First-principles data

Calculations on Ti4Au3Sn2 (C2/m, monoclinic) with r2SCAN meta-GGA yield an enthalpy of formation of -0.4 eV per atom.